| crystal | case | theory | remark | result |
|---|---|---|---|---|
| an O vacancy in amorphous InGaZnO4 (cooled at 3 K/ps) | 31 sampled sites that can trap electrons, Fermi level at the conduction band minimum | HISS | a learned potential made the glass; not checked against measurements | percentage of sites with q = 0 as the lowest-energy charge state 71 %; percentage of sites with q = +2 as the lowest-energy charge state 29 % |
| methylated amorphous SiO₂ with 2.8 Si-CH₃/nm² and 1.4 OH/nm² (model of SiOCH) | reaction [C2H3O2]* + Hf(NMe2)4 → NMe2* + [C2H3O2]Hf(NMe2)3 (Hf(NMe2)4 = tetrakis(dimethylamido)hafnium) at a full inhibitor layer of acetic acid (bound by AcOH + OH* → C2H3O2* + H2O; 0.7 per nm²), surface cell area 1.45 nm² | optB88-vdW//r²SCAN+rVV10 | not checked against measurements; one patch of a glass that a learned potential made; the slab may have a lower form | overall reaction energy, separated reactants to separated products -0.80 eV |